{"compound": "diamond cubic Si", "space_group": "Fd-3m, cubic", "system": "Hf_i, charge 0, spin 1, about C3v symmetry, nucleus: Si with 4 Si at 2.31 to 2.46 Å and 1 Hf at 2.52 Å, 2.52 Å from the atom with the most spin, mean of 3 alike", "method": "DFT-HSE06", "remark": "the ground state is unsure; sensitive to the k-mesh; the isotropic part lacks core polarization", "Si-29 contact hyperfine constant [MHz]": -11.6, "anisotropic ²⁹Si hyperfine constant b (A∥ = a + 2b) [MHz]": -1.17}
{"compound": "Si2N2O", "space_group": "Cmc21", "system": "N on O's site next to interstitial H, charge +1, spin 1/2, about Cs symmetry, nucleus: Si with 4 N at 1.70 to 1.78 Å, 1.78 Å from the atom with the most spin, mean of 2 alike", "method": "DFT-HSE06", "remark": "the isotropic part lacks core polarization", "Si-29 contact hyperfine constant [MHz]": 27.8, "anisotropic ²⁹Si hyperfine constant b (A∥ = a + 2b) [MHz]": -0.47}
{"compound": "beta-Si3N4", "space_group": "P63/m, hexagonal", "system": "(Ti_Si–V_N) defect complex, charge -2, spin 1/2, on the N site with 3 Si at a mean 1.74 Å, about Cs symmetry, nucleus: Si with 4 N at 1.67 to 1.75 Å, 3.02 Å from the atom with the most spin", "method": "PBEsol on HSE06 geometries", "remark": "the isotropic part lacks core polarization", "Si-29 contact hyperfine constant [MHz]": -14.6, "anisotropic ²⁹Si hyperfine constant b (A∥ = a + 2b) [MHz]": -1.70}
{"compound": "low quartz (SiO2)", "system": "(C_Si–P_Si) defect complex, charge 0, spin 1/2, about C1 symmetry, nucleus: Si with 4 O at 1.61 to 1.63 Å, 2.7 Å from the atom with the most spin", "method": "PBEsol on HSE06 geometries", "remark": "this charge is never the stable one; the isotropic part lacks core polarization", "Si-29 contact hyperfine constant [MHz]": -5.37, "anisotropic ²⁹Si hyperfine constant b (A∥ = a + 2b) [MHz]": -1.56}
{"compound": "4H-SiC", "space_group": "P63mc", "system": "interstitial Fe, 4H polytype, charge 0, spin 1, about C3v symmetry, nucleus: Si with 4 C at 1.84 to 1.88 Å, 3.67 Å from the atom with the most spin", "method": "r2SCAN on HSE06 geometries", "remark": "the isotropic part lacks core polarization", "Si-29 contact hyperfine constant [MHz]": 9.48, "anisotropic ²⁹Si hyperfine constant b (A∥ = a + 2b) [MHz]": -0.01}
{"compound": "tetragonal HfSiO4", "space_group": "I41/amd, tetragonal", "system": "F_O, charge 0, spin 1/2, about Cs symmetry, nucleus: Si with 3 O at 1.61 to 1.62 Å and 1 Si at 2.66 Å, with the most spin", "method": "PBEsol on HSE06 geometries", "remark": "this charge is never the stable one; the isotropic part lacks core polarization", "Si-29 contact hyperfine constant [MHz]": -770, "anisotropic ²⁹Si hyperfine constant b (A∥ = a + 2b) [MHz]": -43.9}